Simulation summary

DFT-r2SCAN gives the (100) surface of NaPdTl2F6 in I4/mmm (5.9 Å film) an E_vac − E_F of 5.4 eV.
DFT (LDA) gives the (11-20) surface of MgTi2C in R3m (6.1 Å film) an E_vac − E_F of 3.3 eV.
DFT-PBEsol gives the (110) face of As1 Bi1 Ca2 in P4/mmm, tetragonal (7.5-Å-thick slab) an E_vac − E_F of 3.8 eV.
r²SCAN+SOC predicts that the (010) surface of AuAg4Al in Cmmm (12.5 Å film) (remark: doubtful: the k-mesh, or the interpolation on it, may be too coarse) has an E_vac − E_F of 4.3 eV.
DFT-HSE06 gives the (11-20) surface of Ti4CuGaN2 in P-6m2 (7.4 Å film) an E_vac − E_F of 3.1 eV.
HSE12s predicts that the (112̄0) face of Ni1 Si1 Ta1 in R3̄m, rhombohedral (7.7-Å-thick slab) has an E_vac − E_F of 4.4 eV.
r²SCAN+rVV10 predicts that the (112̄0) face of In2 La2 Ni1 Pt3 in P3m1, trigonal (4.6-Å-thick slab) has an E_vac − E_F of 3.4 eV.
r²SCAN+D3(BJ) gives the (100) face of Ru1 Ta4 in I4/m, tetragonal (10.8-Å-thick slab) an E_vac − E_F of 3.8 eV.
DFT-PBEsol predicts that the (100) face of Fe5 Ga1 in C2/m, monoclinic (13.8-Å-thick slab) has an E_vac − E_F of 4.2 eV.
r²SCAN+rVV10 predicts that the (112̄0) face of Au1 Rh1 Sn2 in P3̄m1, trigonal (10.4-Å-thick slab) has an E_vac − E_F of 4.6 eV.
HISS gives the (110) face of Hf1 P2 Sc1 in I4₁/amd, tetragonal (9.2-Å-thick slab) an E_vac − E_F of 3.7 eV.
DFT (LDA) predicts that a two-dimensional crystal of P1 S2 Zr2 in R3̄m, rhombohedral (layer number N = 1) has an E_vac − E_F of 5.7 eV.
r²SCAN+D3(BJ) predicts that the (101) face of Au1 Ca4 Pt1 in P4/mmm, tetragonal (4.0-Å-thick slab) has an E_vac − E_F of 2.6 eV.
BEEF-vdW gives a (110)-oriented slab of Ag3 Al2 Cu1 (around 9 Å in thickness, indices relative to the ordered structure's axes, outermost Ag exchanged for Ir) an E_vac − E_F of 4.8 eV.
DFT-r2SCAN predicts that the (100) surface of Hf2ZrO in Pnna (8.3 Å film) has an E_vac − E_F of 3.5 eV.
WC gives a (110)-oriented slab of Al1 La1 Mg1 Ni1 (around 8 Å in thickness, indices relative to the ordered structure's axes, outermost Al exchanged for In) an E_vac − E_F of 3.7 eV.